When hexafluoroacetylacetone (enol) adsorbed on amorphous SiO2 with 4.1 OH per nm² (1.45 nm² cell) is calculated with transition-state theory on ωB97M-V//r²SCAN+rVV10 (remark: not checked against measurements; one patch of a glass that a learned potential made; the slab has a lower form), the molecular desorption activation energy from the local Arrhenius slope at 250 °C is 0.79 eV, the log10 of the rate coefficient for molecular desorption in s⁻¹ at 150 °C is 8.8, the log10 of the rate coefficient for molecular desorption in s⁻¹ at 250 °C is 10.6, the log10 of the rate coefficient for molecular desorption in s⁻¹ at 350 °C is 11.8 and the log10 of the rate coefficient for molecular desorption in s⁻¹ at 450 °C is 12.7. When an O atom (bonded to 1 In, 1 Ga and 1 Zn at 1.82 to 2.09 Å) in amorphous InGaZnO4 of low density (5.53 g/cm³) (defect-free, quenched sample 5) is calculated with HSE06 on r²SCAN geometries (remark: such values missed their lab check; a learned potential made the glass), the ¹⁷O quadrupolar coupling constant C_Q is 4.40 MHz.